With PBEsol, we obtain for a (010)-oriented surface of hafnium zirconium oxide (HfZrO4) (space group Pc) (5.0 Å film) a mean distance to the nearest neighbour of 1.999 Å, a distance between the film's outermost nuclei of 4.194 Å and a shortest distance between two atoms of 1.947 Å.
With PBE, we obtain for Ge substituting for Si (next to 2 Co and 2 Ni) in CoNi2Si6 (space group Immm) (16.7% Ge) a density of states within about 0.4 eV of the Fermi level of 0.227 states/eV per atom.
With HSE06@PBE, we obtain for a 2D form of Al2SeS (space group R3m) (1 layer) (remark: doubtful) an electron affinity of 3.76 eV.
With r2SCAN, we obtain for the (010) surface of orthorhombic CaCl2 (space group Pnnm) (6.5 Å film) a mean distance to the nearest neighbour of 2.671 Å, a distance between the film's outermost nuclei of 5.520 Å and a shortest distance between two atoms of 2.658 Å.
Calculations on NbW intermetallic (space group Cmmm) with WC yield a density of states within about 0.2 eV of the Fermi level of 0.601 states/eV per atom and a mean Fermi velocity of 7.667 10⁵ m/s.
With PBE, we obtain for a (001)-oriented surface of potassium iodide (KI) (space group Fm-3m) (10.8 Å film) a mean distance to the nearest neighbour of 3.560 Å, a distance between the film's outermost nuclei of 7.246 Å and a shortest distance between two atoms of 3.526 Å.
Calculations on a (11-20)-oriented surface of lithium zirconium molybdenum oxide (Li2ZrMoO6) (space group R-3) (5.1 Å film) with MACE-MPA-0 (machine-learned potential) yield a surface energy of 0.37 J/m2.
Calculations on scandium indium gallium oxide (ScInGa2O6) (space group P-3m1) with PBEsol yield an elastic constant C13 of 139.2 GPa, an elastic constant C33 of 276.4 GPa and an elastic constant C44 of 98.32 GPa.
Calculations on Ga_{Al}^× (site 2 of 3) in InGa2Al3As2P4 (space group P1) (36-atom cell) with PBEsol yield a mean outward shift of the defect site's first shell of neighbours of -0.002 Å and a largest shift of a host atom of 0.008 Å.
With PET-OMat-S (machine-learned potential), we obtain for a Ni2GeSi(010) slab (space group Pmc21) (11.5 Å film) a surface energy of 1.79 J/m2.
With BLYP, we obtain for a (010)-oriented surface of hafnium zirconium silicide (HfZrSi2) (space group Pmc21) (15.9 Å film) a density of states within about 0.2 eV of the Fermi level of 0.576 states/eV per atom.
Calculations on rock-salt BaO (space group Fm-3m) with SCAN yield a computed band gap of 2.36 eV. Experiment gives it a band gap of 3.8 eV (cubic, 300 K).
With rev-vdW-DF2, we obtain for a 2D form of GeBi2Te4 (space group R3m) (1 layer) (remark: doubtful) an ionization energy of 4.80 eV.
With PBE, we obtain for an In5P4As(100) slab (space group Imm2) (4.2 Å film) a computed band gap of 1.77 eV.
With LDA+SOC, we obtain for a (111)-oriented film of Au (about 12 Å thick) a density of states within about 0.2 eV of the Fermi level of 0.319 states/eV per atom.
With LDA, we obtain for a Li(001) slab (space group Fm-3m) (12.9 Å film) a density of states within about 0.2 eV of the Fermi level of 0.500 states/eV per atom.